Q: What does DFT (r2SCAN) give for Tc3Co (P63/mmc)?
A: The formation energy from the elements is 0.00 eV per atom.

Q: What does DFT (r2SCAN) give for the (0 0 1) facet of LiSc4O5 (I4/m)?
A: The WF is 2.58 eV.

Task: estimate the DFT (r2SCAN) result for Sc4AgAl3 (Pmmm).
Answer: volume per atom 19.5 A^3/atom

Task: estimate the the RPA on a reaction (on r2SCAN's orbitals) result for MgRh2Sn (Fm-3m).
Answer: RPA reaction energy for releasing solid Mg 1.48 eV per Mg atom

Task: estimate the DFT (r2SCAN) result for TiW7 (P4/mmm).
Answer: formation energy from the elements -0.07 eV per atom

In experiments on KBr (phase not stated), the band gap is 7.4 eV (single crystal, direct).
Q: What does hybrid DFT (HSE06) give for CsCl-type KBr?
A: The calculated VBM–CBM gap is 5.19 eV.

Q: What does DFT (r2SCAN) give for Ba2SeO5 (Fmm2)?
A: The total magnetic moment per atom is 0.00 μB/atom.

Measurements on KAlH4 (Pnma) find a density of 1.24 g/cm³.
Task: estimate the DFT (r2SCAN) result for alpha-KAlH4.
Answer: mass per unit volume 1.28 g/cm^3, formation energy ΔEcp relative to the most competing phases -40 meV/atom and cohesive energy 2.57 eV per atom

Q: What does DFT (r2SCAN) give for the (1 0 5) facet of SrCu6As4 (I4/mmm)?
A: The WF is 4.47 eV.

Q: What does DFT (r2SCAN) give for InAsO4 (I4_1/a)?
A: The mass per unit volume is 6.45 g/cm^3, the formation energy ΔEcp relative to the most competing phases is 22 meV/atom and the cohesive energy is 4.35 eV per atom.

Task: estimate the r2SCAN+rVV10 result for the (1 1 1) facet of TeBrCl (P2_1/c).
Answer: γ_surf 0.19 J m-2

Q: What does hybrid DFT (HSE06) give for YAl3O6 (C2/c)?
A: The calculated VBM–CBM gap is 6.25 eV.